{"compound": "baddeleyite (ZrO₂)", "system": "C_O–Sc_Zr complex, charge +1, spin 1, on the O site with 3 Zr at a mean 2.09 Å, about C1 symmetry, nucleus: Zr with 6 O at 2.10 to 2.23 Å and 1 C at 2.37 Å, 2.37 Å from the atom with the most spin", "method": "HSE", "atomic f spin population ρf (PAW sphere) [electrons]": 0.002}